At the r²SCAN with HSE06 band edges level, a missing Ga atom in luzonite Ga$_{3}$AlAs$_{4}$ (in the growth limit that most favours this defect) (remark: further charges may be stable) shows a formation energy (E$_{F}$ = E$_{g}$/2) of 2.38 eV.

According to r2SCAN meta-GGA, a random mixed crystal of Cu$_{2}$HgSiSe$_{3}$S (Pmn2$_{1}$, No. 31) has a heat of formation of -0.4 eV per atom.

According to HSE06 hybrid DFT, a (10$\bar{1}$1) slab of trigonal Sr$_{3}$Te$_{2}$Se (P$\bar{3}$m1, No. 164) (terminated by a half layer of Sr over Te, Sr and Se, from the bulk band edges) has a valence band maximum below the vacuum level of 4.5 eV.

According to r²SCAN+rVV10 with HSE06 band edges, a missing Cd atom in rhombohedral Cd$_{4}$Te$_{3}$Se (R3m, No. 160) (Wyckoff position 3a at (0, 0, 0.49), chemical potentials most favourable to the defect) has a formation energy (E$_{F}$ = E$_{g}$/2) of 1.33 eV.

At the r²SCAN+rVV10 level, the (10-11) surface of SrPtSb (P-6m2) (ending in Sb over Sr) shows a workfunction of 4.1 eV.

According to r²SCAN+U, a random mixed crystal of CaV$_{x}$Sn$_{1-x}$O$_{3}$ (x = 0.875) (Pnma, No. 62) has a mixing enthalpy of 9.7 meV/atom, a regular solution parameter Ω of 0.443 eV per shared site, a density ρ of 4.46 g/cm³ and a (V − V$_{Vegard}$)/V$_{Vegard}$ of 0.2 %.

At the r2SCAN meta-GGA level, a (010) slab of orthorhombic Dy$_{3}$Fe$_{2}$Si$_{3}$ (Cmcm, No. 63) (terminated by 2 Dy over 2 Si) (remark: 4f moments left out) shows a local magnetic moment of the topmost Fe atoms of 2.25 Bohr magnetons.

At the r2SCAN meta-GGA level, a random mixed crystal of Cu$_{2}$SiSe$_{0.75}$S$_{2.25}$ (Cc, No. 9) shows a mixing enthalpy of 6.7 meV/atom, a regular solution parameter Ω of 0.072 eV per shared site, a density ρ of 4.36 g/cm³ and a (V − V$_{Vegard}$)/V$_{Vegard}$ of -0.1 %.

At the HSE06 hybrid DFT level, a B–vacancy defect pair (B$_\text{C}$–V$_\text{Si}$) in 4H-silicon carbide (P6$_{3}$mc, No. 186) (remark: B_C–v_Si can rearrange into a lower defect; another spin is within 0.1 eV) shows a net spin moment at charge +3 of 0 Bohr magnetons.

At the r2SCAN meta-GGA level, a dilute Ru solute in YMgCu4 (F-43m) (remark: it replaces Cu) shows a solution energy at the solubility limit of 0.24 eV and a ΔV of 1.4 Å³ per solute atom.

At the r²SCAN with HSE06 band edges level, a H interstitial in tetragonal Y$_{2}$Hf$_{2}$O$_{5}$Se$_{2}$ (I4/mmm, No. 139) shows a (+/-) level relative to the valence band maximum of 1.09 eV and a (+/-) level's depth below the conduction band minimum of 2.01 eV.

According to r²SCAN+rVV10, monoclinic HfTeSe (C2/m, No. 12) has a mean atomic volume of 28 Å³ per atom.